Calculated properties

ordered SnHf₀.₅Ti₀.₅O₃ [I4mm] / PET-OMat-S (machine-learned potential) / volume: 14 Å³/atom